Calculations on interstitial rhodium in monoclinic hafnium(IV) oxide (charge 0, spin 1/2, about C1 symmetry, nucleus: Rh with 5 O at 2.11 to 2.44 Å and 2 Hf at 2.46 to 2.52 Å, part of the defect and with the most spin) with PBEsol on HSE06 geometries (remark: this charge is never the stable one) yield an integrated spin magnetization in the atom's Voronoi volume of 0.696 electrons.